We ran r²SCAN with the RPA's correction on a neutral oxygen vacancy in ilmenite-type calcium metastannate and found that its RPA-corrected E_f(V_O) is 5.04 eV. When a neutral O vacancy in MgHf(BO3)2 (R-3) is calculated with r²SCAN with the RPA's correction, the RPA-corrected E_f(V_O) is 6.97 eV.